Simulation summary

terbium cobalt silicide (TbCoSi3) [No. 107] by r2SCAN meta-GGA → orbital-resolved DOS at E_F for Tb 5d (eV⁻¹ per Tb atom) 0.21, orbital-resolved DOS at E_F for Co 3d (eV⁻¹ per Co atom) 0.42, orbital-resolved DOS at E_F for Si 3p (eV⁻¹ per Si atom) 0.20
dysprosium cobalt germanide (Dy3Co2Ge4) [No. 12] by r2SCAN meta-GGA → orbital-resolved DOS at E_F for Dy 5d (eV⁻¹ per Dy atom) 0.53, orbital-resolved DOS at E_F for Co 3d (eV⁻¹ per Co atom) 0.74, orbital-resolved DOS at E_F for Ge 4s (eV⁻¹ per Ge atom) 0.020, orbital-resolved DOS at E_F for Ge 4p (eV⁻¹ per Ge atom) 0.19